Crystal  Symmetry  Case  Functional  Result
Ga<sub>3</sub>P<sub>2</sub>As  P3m1, No. 156  at the lattice parameters of In<sub>3</sub>P<sub>2</sub>As  GFN1-xTB (tight binding)  stiffness matrix element C44 24.64 GPa; Voigt-Reuss-Hill Poisson ratio ν<sub>VRH</sub> 0.144; longitudinal sound velocity v<sub>l</sub> (polycrystalline) 4.212 km s⁻¹; S-wave velocity of the polycrystalline material 2.716 km s⁻¹; elastic-constant Debye temperature T<sub>D</sub> 295.8 K
CoNi2Cu3Sn2  Pm  -1.5% uniaxial strain along [100]  PBEsol  distance from cobalt to the furthest atom in its first coordination sphere 2.774 angstrom; mean transverse normal strain 0.538 %